Computed values

amorphous Si3N4 surface with 4.3 NH2 nm⁻² and 4.3 NH nm⁻², 1-hexene adsorbed, cell footprint 1.16 nm², gas pressure set to 10 Pa / transition-state theory on rev-vdW-DF2//r²SCAN+rVV10 (remark: not checked against measurements; one patch of a glass that a learned potential made; the slab has a lower form) / log10 of the fractional coverage of physisorbed or chemisorbed intact molecules in equilibrium with the gas at 250 °C, not counting reactions: -7.6
amorphous HfO2 with 6.7 OH per 100 Å² of surface, methoxo(methyl)bis(methylcyclopentadienyl)hafnium adsorbed on a full inhibitor layer of acetylacetone (enol) (bound by Hacac + OH* → C5H7O2* + H2O; 3.3 per nm²), less one molecule per cell,, cell footprint 1.19 nm², gas pressure set to 10 Pa / transition-state theory on r²SCAN+rVV10 (remark: not checked against measurements; one patch of a glass that a learned potential made; with estimated vibrations) / log10 of the fractional coverage of physisorbed or chemisorbed intact molecules in equilibrium with the gas at 250 °C, not counting reactions: -7.5
clean Cu(111) surface, RuO4 adsorbed on a full inhibitor layer of (dimethylamino)dimethyl(octyl)silane (bound by SiMe2(nOct)(NMe2) → SiC12H28N* + ½ H2; 1.3 per nm²), cell footprint 1.48 nm², gas pressure set to 10 Pa / transition-state theory on rev-vdW-DF2//r²SCAN+rVV10 (remark: not checked against measurements; with estimated vibrations) / log10 of the fractional coverage of physisorbed or chemisorbed intact molecules in equilibrium with the gas at 250 °C, not counting reactions: 0.0
clean W(110) surface, isopropoxodimethylaluminium adsorbed on a full inhibitor layer of butanethiol (bound by BuSH → C4H9* + S* + ½ H2; 2.7 per nm²), cell footprint 1.48 nm², gas pressure set to 10 Pa / transition-state theory on optB88-vdW//r²SCAN+rVV10 (remark: not checked against measurements; with estimated vibrations) / log10 of the fractional coverage of physisorbed or chemisorbed intact molecules in equilibrium with the gas at 250 °C, not counting reactions: -7.9
amorphous SiO2 with 4.1 OH per 100 Å² of surface, methoxo(methyl)bis(methylcyclopentadienyl)hafnium adsorbed on a full inhibitor layer of acetic acid (bound by AcOH + OH* → C2H3O2* + H2O; 3.4 per nm²), less one molecule per cell,, cell footprint 1.45 nm², gas pressure set to 10 Pa / transition-state theory on HSE06-D3(BJ)//r²SCAN+rVV10 (remark: not checked against measurements; one patch of a glass that a learned potential made; the slab has a lower form; with estimated vibrations) / log10 of the fractional coverage of physisorbed or chemisorbed intact molecules in equilibrium with the gas at 250 °C, not counting reactions: -5.1
amorphous TiO2 with 4.1 OH per 100 Å² of surface, tricarbonyl(trimethylenemethane)ruthenium adsorbed on a full inhibitor layer of (dimethylamino)trimethylsilane (bound by SiMe3(NMe2) + H* → SiC3H9* + C2H7N; 3.4 per nm²), less one molecule per cell,, cell footprint 1.46 nm², gas pressure set to 10 Pa / transition-state theory on r²SCAN+rVV10 (remark: not checked against measurements; one patch of a glass that a learned potential made; with estimated vibrations) / log10 of the fractional coverage of physisorbed or chemisorbed intact molecules in equilibrium with the gas at 250 °C, not counting reactions: -8.6
bare Ru(0001), methoxo(methyl)bis(methylcyclopentadienyl)hafnium adsorbed on a full inhibitor layer of ethanol (bound by EtOH → C2H5O* + ½ H2; 5.7 per nm²), 1.57 nm² cell, gas at 10 Pa / transition-state theory on r²SCAN+rVV10 (remark: not checked against measurements; with estimated vibrations) / log10 of the fractional coverage of physisorbed or chemisorbed intact molecules in equilibrium with the gas at 250 °C, not counting reactions: -10.0
bare Mo(110), MoO2Cl2 adsorbed on a full inhibitor layer of ethanethiol (bound by EtSH → C2H5S* + ½ H2; 5.9 per nm²), 1.54 nm² cell, gas at 10 Pa / transition-state theory on r²SCAN+rVV10 (remark: not checked against measurements; it binds more strongly between the inhibitors; the adsorbed precursor is ionized, so this holds only at about one per cell; with estimated vibrations) / log10 of the fractional coverage of physisorbed or chemisorbed intact molecules in equilibrium with the gas at 400 °C, not counting reactions: -3.9
bare TiN(100) slab, MoCl5 adsorbed on a full inhibitor layer of thiophene (bound by thiophene → C4H3S* + ½ H2; 3.9 per nm²), less one molecule per cell,, cell footprint 1.78 nm², gas pressure set to 10 Pa / transition-state theory on r²SCAN+rVV10 (remark: not checked against measurements; its electronic state is in doubt; with estimated vibrations) / log10 of the fractional coverage of physisorbed or chemisorbed intact molecules in equilibrium with the gas at 400 °C, not counting reactions: 0.0
amorphous Al2O3 with 7.2 OH per 100 Å² of surface, Mo(CO)6 adsorbed on a full inhibitor layer of ethanol (bound by EtOH + OH* → C2H5O* + H2O; 5.4 per nm²), less one molecule per cell,, cell footprint 1.11 nm², gas pressure set to 10 Pa / transition-state theory on HSE06-D3(BJ)//r²SCAN+rVV10 (remark: not checked against measurements; one patch of a glass that a learned potential made; the slab has a lower form; with estimated vibrations) / log10 of the fractional coverage of physisorbed or chemisorbed intact molecules in equilibrium with the gas at 250 °C, not counting reactions: -6.4